compound & symmetry & case & theory & remark & result \\
\hline
AuPSr & Immm & - & DFT-HSE06 & doubtful: it includes the strain energy of another functional's geometry & formation energy -0.89 eV/atom \\
hafnium germanate & I4₁/amd & - & DFT-PBEsol & - & formation energy -2.70 eV/atom \\
AlScZr & I4mm & - & DFT-HSE06 & doubtful: it includes the strain energy of another functional's geometry & formation energy -0.35 eV/atom \\
ordered PbSe₀.₅Te₀.₅ & Imma & Sb_{Te} (site 2 of 2), 12.5% Sb substitution & DFT-r2SCAN & doubtful: the moment doesn't fit the electron count, so bands are partly filled on this k-mesh & theoretical gap between filled and empty levels 0.000 eV \\